Calculated properties

Calculations on Cs3F9Ni2Sr (P-3m1, No. 164) with r2SCAN+U yield a net spin moment of 0.00 μB per atom.
Calculations on CsNp3Rb2S8 (R3m, No. 160) with r2SCAN+rVV10 shifted to the HSE06 gap yield an ordinary index n_o at 589 nm (E ⊥ c) of 2.59 and an index of refraction along c at a wavelength of 589 nm of 2.25.